DFT results

amorphous HfO2 with 6.7 OH/nm², reaction O-H* + ZrCp(NMe2)3 → O-Zr(C5H5)(NMe2)2* + HNMe2 (ZrCp(NMe2)3 = (cyclopentadienyl)tris(dimethylamido)zirconium) at a full inhibitor layer of (dimethylamino)trimethylsilane (bound by SiMe3(NMe2) + H* → SiC3H9* + C2H7N; 2.5 per nm²), 1.19 nm² cell | ωB97M-V//r2SCAN+rVV10 (remark: not checked against measurements; a surface atom is drawn up, over an unknown barrier; one patch of a glass that a learned potential made) | reaction energy with the products still adsorbed, referenced to the separated reactants: 0.12 eV